With HSE06, we obtain for tetragonal Y2InSn2 (100) in P4/mbm, no. 127 (7.7 Å slab) a work function Φ of 3.48 eV.